DFT results

compound & symmetry & system & method & result \\
\hline
LaAgZn & P$\bar{6}$m2, #187 & keeping the LaAgCu lattice & PBE & mean nearest-neighbor separation 2.852 Å; average Zn-site bond length (3 nearest neighbors) 2.644 Å \\
In$_2$Al$_3$P$_3$As$_2$ & R3m, #160 & (0001) in-plane biaxial strain of +1.6% & SCAN & calculated minimum direct energy gap 1.807 eV \\